DFT results

Li2H (R-3m)
functional: DFT (PBEsol)
logarithmic average phonon frequency ω_log: 26.3 meV
London penetration depth λL in the clean limit: 58 nm
intrinsic coherence length ξ0: 318 nm
superconducting gap variation over the Fermi surface: 84 %
λep⟨(ħω)²⟩: 1125 meV²